{"formula": "monoclinic Na2MgGeO4", "sg": "C2/m, No. 12", "case": "biaxial ε∥ = +3%, (001) plane", "xc": "PET-OMAD-S (machine-learned potential)", "strain energy per atom [meV per atom]": 13.04, "average of the two in-plane principal stresses (tension taken as positive) [GPa]": 6.293}
{"formula": "thortveitite-type Mn2P2O7", "sg": "C2/m", "xc": "DFT-LDA", "shortest Mn nearest-neighbour distance [Å]": 2.083, "maximum first-shell bond length around manganese [Å]": 2.254}
{"formula": "tetragonal RuIrGe", "sg": "P4/nmm, No. 129", "xc": "DFT (PBEsol)", "formation energy [eV atom⁻¹]": 0.09}
{"formula": "trigonal Ti2VCN2", "sg": "P-3m1, No. 164", "xc": "DFT (PBE)", "remark": "doubtful", "lattice parameter a [Å]": 2.994, "cell parameter along the c axis [Å]": 7.324, "theoretical density [g cm⁻³]": 5.453, "mean nearest-neighbour (NN) spacing [Å]": 2.109, "shortest Ti nearest-neighbour distance [Å]": 2.131, "maximum first-shell bond length around titanium [Å]": 2.132}
{"formula": "cubic CaCoO3", "case": "under an applied pressure of 12 GPa", "xc": "r2SCAN meta-GGA", "net spin moment [μB per atom]": 0.49}
{"formula": "orthorhombic Nb8Co3Zn", "sg": "C222, No. 21", "xc": "DFT (PBE)", "formation energy [eV atom⁻¹]": -0.09}
{"formula": "Ga2AlN3", "sg": "Cm", "xc": "MACE-MPA-0 (machine-learned potential)", "mean atomic volume [A^3/atom]": 11.4}
{"formula": "SbAsSe2Te", "case": "sheet", "xc": "HSE06 hybrid DFT", "remark": "doubtful", "ionization potential (IP) [eV]": 5.59}
{"formula": "WNbTe4", "sg": "P21/m", "xc": "optB88-vdW", "mean atomic volume [A^3/atom]": 27.6}
{"formula": "orthorhombic InGa3As3Sb", "sg": "Pmm2, No. 25", "case": "at the lattice parameters of InGa3P3Sb", "xc": "DFT (PBE)", "mean nearest-neighbour (NN) spacing [Å]": 2.467, "average of the 4 shortest interatomic distances from the As site [Å]": 2.462}
{"formula": "monoclinic InSbSeTe2", "sg": "P21/m, No. 11", "xc": "PBE+D3(BJ)", "mean atomic volume [A^3/atom]": 29.0}
{"formula": "tetragonal MoGeSi", "sg": "I4mm, No. 107", "case": "biaxial ε∥ = -3%, (001) plane", "xc": "DFT (PBEsol)", "(001) out-of-plane strain [%]": 1.525}